compound & case & method & remark & result \\
\hline
model SiOCH: methylated a-SiO$_2$, 2.8 Si-CH$_3$ nm⁻², 1.4 OH nm⁻² & reaction O-H* + acetone → O-(acetone·H)*, slab cell with a surface area of 1.45 nm² & r²SCAN+rVV10 & one patch of a glass that a learned potential made; the slab may have a lower form & d$_{TS}$(H–O) of the bond formed in the reaction 1.03 Å; d$_{TS}$(C–O) of the bond formed in the reaction 2.19 Å; d$_{TS}$(O–H) of the bond cleaved in the reaction 1.59 Å; minimum possible magnitude of the transition state's imaginary frequency 523 cm⁻¹; ZPE correction to the transition-state energy, relative to the separated reactants 0.01 eV \\
amorphous Al$_2$O$_3$ with 7.2 OH/nm² & reaction OH* + APTES → C9H22NO3Si* + H2O (APTES = (3-aminopropyl)triethoxysilane), slab cell with a surface area of 1.11 nm² & r²SCAN+rVV10 & crowded by its periodic images; one patch of a glass that a learned potential made; the slab has a lower form & d$_{TS}$(H–O) of the bond formed in the reaction 1.14 Å; d$_{TS}$(Al–N) of the bond formed in the reaction 1.91 Å; d$_{TS}$(N–H) of the bond cleaved in the reaction 1.40 Å; minimum possible magnitude of the transition state's imaginary frequency 608 cm⁻¹ \\
hydroxylated monoclinic-phase HfO$_2$ (-111), OH site density 2.3 per nm² terminal plus 2.3 per nm² bridging & reaction O-Hf(OMe)3* + H2O → O-Hf(OH)(OMe)2* + MeOH (co-reactant's ligand exchange; following O-H* + Hf(OMe)4 → O-Hf(OMe)3* + MeOH; the grafted Hf is bonded to two O of the surface), lateral cell area of 1.31 nm² & r²SCAN+rVV10 & - & transition-state interatomic distance of the H–O bond made in the reaction 1.19 Å; transition-state interatomic distance of the Hf–O bond made in the reaction 2.21 Å; TS bond length of the O–H bond that is cleaved 1.22 Å; TS bond length of the Hf–O bond that is cleaved 2.14 Å; lower-bound estimate of the transition structure's imaginary frequency 816 cm⁻¹ \\